Relaxed structures from a DFT study of the aqueous cleavage of the Si-N bond of Si(NHSiH3)3-NH2 (a cluster model of silicon nitride) by water (helped by H2PO4⁻); 3 further explicit waters

They can include metastable forms and fragments. Learned potentials proposed many of the starting structures.

An intermediate (24 H, 4 N, 8 O, 1 P and 4 Si atoms, charge -1, singlet), relaxed in B3LYP-D4 in a continuum of water:
41
pbc="F F F"
Si 2.764 -0.82 -2.007
N 1.149 -0.776 -1.387
Si 0.469 -0.281 0.124
N 0.92 -1.074 1.605
Si 0.117 -0.959 3.13
N -1.045 -1.57 -0.174
Si -0.695 -3.297 0.133
N 1.864 1.106 0.325
O -3.517 -0.55 1.085
O -0.671 0.891 0.389
P -1.494 2.064 -0.363
O -2.965 1.754 -0.114
O -1.026 3.365 0.275
O -1.113 1.961 -1.848
O 0.753 3.093 2.255
O -1.747 -0.458 -2.841
O 1.428 2.769 -2.152
H 2.903 -2.025 -2.86
H 3.737 -0.885 -0.889
H 3.118 0.368 -2.832
H 0.513 -1.284 -2.001
H 1.924 -1.245 1.695
H 0.663 -1.994 4.043
H -1.336 -1.177 2.94
H 0.282 0.365 3.797
H -1.389 -1.401 -1.138
H -0.918 -3.571 1.565
H 0.689 -3.606 -0.273
H -1.639 -4.104 -0.678
H 0.056 3.2 1.546
H -1.848 -1.267 0.41
H -3.331 -0.426 2.027
H -3.319 0.337 0.664
H 1.819 2.26 -2.878
H 0.478 2.467 -2.106
H -2.701 -0.459 -3.008
H 1.891 1.731 -0.499
H 1.615 1.712 1.124
H -1.543 0.465 -2.519
H 0.33 2.554 2.94
H 2.815 0.77 0.495
